DFT results

Task: estimate the hybrid DFT (HSE06) result for a (100) slab of orthorhombic Ge₂Si (space group Pmn2₁, #31) (8.0 Å film, hydrogen-capped).
Answer: valence band maximum below the vacuum level 5.0 eV

Q: What does hybrid DFT (HSE06) give for a (11-20) film of Sr₂NF (about 8 Å thick ({110} on the underlying cubic axes), with Cl for the outermost F)?
A: The valence band maximum below the vacuum level is 2.9 eV.

Q: What does HSE06@PBE give for the (001) surface of MgTa2O6 (space group P42/mnm) (18.4 Å film)?
A: The valence band maximum below the vacuum level is 8.7 eV.

Q: What does RPBE give for a (112̄0) slab of rhombohedral In₄NP₂As (space group R3m, #160) (10.1 Å film)?
A: The valence band maximum below the vacuum level is 4.9 eV.

Task: estimate the PBEsol+D3 result for a (0001) slab of alpha-quartz SiO₂ (9.1 Å film).
Answer: valence band maximum below the vacuum level 8.4 eV
When SiO2 (amorphous) is measured, the ionisation energy is 9.4 eV.

Q: What does RPBE give for a (110) slab of tetragonal LiAgCl₂ (space group P4/mmm, #123) (5.3 Å film)?
A: The valence band maximum below the vacuum level is 5.3 eV.

Q: What does hybrid DFT (HSE06) give for the (001) surface of CdSbS2Cl (space group Pnma) (12.8 Å film)?
A: The valence band maximum below the vacuum level is 6.0 eV.

Q: What does DFT-PBEsol give for a (001) slab of cubic HfOS (space group P2₁3, #198) (5.6 Å film)?
A: The valence band maximum below the vacuum level is 5.7 eV.